Within PET-OMat-S (machine-learned potential), the (110) surface of LuAg4 intermetallic in I4/m (9.4 Å film) is found to have a surface energy of 1.0 J/m2.